DFT results

Crystal, Case, Theory, Remark, "Ionisation energy minus that of the adsorbate-free film (taken from the bulk valence band edge, mean of both sides) [eV]"
unsupported 8-cation-layer ZrO2 (112) slab cleaved from the tetragonal P42/nmc phase, "Miller indices referred to a 3.6 × 3.6 × 5.2 Å cell, 4 H2O adsorbed per 37 Å² surface cell on each side", r2SCAN+rVV10, not checked against measurements; the bare film is only metastable; it may have no barrier to the lower form; sensitive to the arrangement of H; only metastable, -0.73
free-standing (001) slab of antipolar orthorhombic (Pbca) Hf0.5Zr0.5O2 with 6 cation layers, "10.0 × 5.2 × 5.1 Å cell setting, Hf/Zr ordered in alternate layers, substitutional NH on 2 O site(s) per 53 Å² of each surface", r2SCAN+rVV10, not checked against measurements; the bare film is only metastable; sensitive to the arrangement of H, -0.20